DFT results

DFT (r2SCAN) predicts that hydrogen interstitial (H_i) in a-InGaZnO₄ quenched at a rate of 3 K/ps (H attached to In at a distance of 1.78 Å, q = -1, no O closer to H than the one at 2.49 Å) (remark: a learned potential made the glass; this method's wavenumbers just missed their lab check) has a highest hydrogen mode frequency, harmonic of 1490 1/cm and a Bader net charge on hydrogen of -0.39 e. DFT (r2SCAN) predicts that an O vacancy holding one H in amorphous In-Zn oxide (In:Zn = 2:1) (q = +1, H–Zn = 1.74 Å, H–In = 1.89 Å, nearest O at 2.73 Å from H) (remark: a learned potential made the glass; this method's wavenumbers just missed their lab check) has a highest hydrogen mode frequency, harmonic of 1538 1/cm and a Bader net charge on hydrogen of -0.47 e. DFT (r2SCAN) gives interstitial H in amorphous In-Ga oxide (In:Ga = 1:2) (charge -1, with H bonded to Ga at 1.72 Å, In at 1.93 Å, and 2.49 Å from the nearest O) (remark: a learned potential made the glass; this method's wavenumbers just missed their lab check) a highest hydrogen mode frequency, harmonic of 1476 1/cm and a Bader net charge on hydrogen of -0.46 e. DFT (r2SCAN) predicts that H_O (one H on an O site) in amorphous In-Sn-Zn oxide with In:Sn:Zn = 3:1:2 (q = -1, H–Zn = 1.65 Å, H–In = 2.01 Å, nearest O at 2.58 Å from H) (remark: a learned potential made the glass; this method's wavenumbers just missed their lab check) has a highest hydrogen mode frequency, harmonic of 1453 1/cm and a Bader net charge on hydrogen of -0.46 e. DFT (r2SCAN) predicts that H_O (one H on an O site) in amorphous In-Ga-Zn oxide with In:Ga:Zn = 2:1:1 (H attached to Ga at a distance of 1.55 Å, q = -1, no O closer to H than the one at 2.52 Å) (remark: a learned potential made the glass; this method's wavenumbers just missed their lab check) has a highest hydrogen mode frequency, harmonic of 1913 1/cm and a Bader net charge on hydrogen of -0.39 e. DFT (r2SCAN) gives an O vacancy holding one H in amorphous Ga-Zn oxide (Ga:Zn = 5:1) (two H–Ga bonds (1.62 Å, 1.67 Å), first O neighbour of H at 2.57 Å, defect in the +1 charge state) (remark: a learned potential made the glass; this method's wavenumbers just missed their lab check) a highest hydrogen mode frequency, harmonic of 2013 1/cm and a Bader net charge on hydrogen of -0.46 e. DFT (r2SCAN) gives interstitial H in amorphous In-Ga oxide (In:Ga = 1:1) (charge -1, with H bonded to Ga at 1.76 Å, In at 1.86 Å, and 2.38 Å from the nearest O) (remark: a learned potential made the glass; this method's wavenumbers just missed their lab check) a highest hydrogen mode frequency, harmonic of 1648 1/cm and a Bader net charge on hydrogen of -0.45 e. DFT (r2SCAN) gives hydrogen interstitial (H_i) in a-In-Ga-Zn-O with In:Ga:Zn = 1:2:1 (H attached to Ga at a distance of 1.53 Å, q = -1, no O closer to H than the one at 2.60 Å) (remark: a learned potential made the glass; this method's wavenumbers just missed their lab check) a highest hydrogen mode frequency, harmonic of 2055 1/cm and a Bader net charge on hydrogen of -0.34 e.